DFT results

LDA run on CuAgB₂S₂Se₂ (space group C2), -1.6% biaxial strain in the (010) plane finished: energy relative to the unstrained structure = 3.493 meV/atom, ⟨σ_∥⟩ (tension positive) = -2.264 GPa
r2SCAN+rVV10 run on Sr₂AsCl (space group R-3m), +2% biaxial strain in the (0001) plane finished: energy relative to the unstrained structure = 5.082 meV/atom, ⟨σ_∥⟩ (tension positive) = 1.300 GPa
PET-OMat-S (machine-learned potential) run on B2 RhAl (space group Pm-3m), -2% uniaxial strain along [110] finished: energy relative to the unstrained structure = 4.178 meV/atom, axial stress under uniaxial loading (tensile positive) = -4.873 GPa
PET-OMAD-S (machine-learned potential) run on GaAlB₂N₄ (space group R3m), -0.5% biaxial strain in the (0001) plane finished: energy relative to the unstrained structure = 0.729 meV/atom, ⟨σ_∥⟩ (tension positive) = -2.837 GPa
MACE-MPA-0 (machine-learned potential) run on Cs4TlBr5 (space group I4), -0.5% biaxial strain in the (001) plane finished: energy relative to the unstrained structure = 0.193 meV/atom, ⟨σ_∥⟩ (tension positive) = -0.132 GPa
PBEsol run on NaAl2S3I (space group Cm), -0.75% biaxial strain in the (001) plane finished: energy relative to the unstrained structure = 0.595 meV/atom, ⟨σ_∥⟩ (tension positive) = -0.491 GPa
PET-OMat-S (machine-learned potential) run on Sc2AsTe (space group P63/mmc), -3% biaxial strain in the (0001) plane, other dimensions held finished: energy relative to the unstrained structure = 21.70 meV/atom, ⟨σ_∥⟩ (tension positive) = -5.355 GPa
PBEsol run on Sc₂ZnGeN₄ (space group I-4), +0.8% biaxial strain in the (110) plane finished: energy relative to the unstrained structure = 1.136 meV/atom, ⟨σ_∥⟩ (tension positive) = 1.804 GPa
PBEsol run on wolframite-type GaTaO4 (space group P2/c), +0.5% uniaxial strain along [100] finished: energy relative to the unstrained structure = 0.155 meV/atom, axial stress under uniaxial loading (tensile positive) = 0.945 GPa
r2SCAN run on In₂AlN₃ (space group P-3m1), +0.8% biaxial strain in the (0001) plane finished: energy relative to the unstrained structure = 1.960 meV/atom, ⟨σ_∥⟩ (tension positive) = 3.769 GPa
PBEsol run on Ti4ZrN4 (space group I4/m), -4.5% biaxial strain in the (001) plane finished: energy relative to the unstrained structure = 79.58 meV/atom, ⟨σ_∥⟩ (tension positive) = -27.99 GPa
MS-PBEl run on CdZn₃Se₄ (space group P-4m2), -1.5% biaxial strain in the (110) plane finished: energy relative to the unstrained structure = 4.171 meV/atom, ⟨σ_∥⟩ (tension positive) = -1.289 GPa
MACE-MPA-0 (machine-learned potential) run on CaZn₃SeTe₃ (space group R3m), +1.6% biaxial strain in the (0001) plane, other dimensions held finished: energy relative to the unstrained structure = 4.317 meV/atom, ⟨σ_∥⟩ (tension positive) = 1.328 GPa
rev-vdW-DF2 run on Ga2PN (space group P4/mmm), +2.4% biaxial strain in the (001) plane (remark: doubtful) finished: energy relative to the unstrained structure = 11.05 meV/atom
optB88-vdW run on In₂Ga₃P₂As₃ (space group Imm2), -1% biaxial strain in the (001) plane finished: energy relative to the unstrained structure = 1.468 meV/atom, ⟨σ_∥⟩ (tension positive) = -0.940 GPa
PET-OMAD-S (machine-learned potential) run on scheelite-type ScVO₄ (space group I4₁/a), -1% biaxial strain in the (110) plane finished: energy relative to the unstrained structure = 0.810 meV/atom, ⟨σ_∥⟩ (tension positive) = -1.250 GPa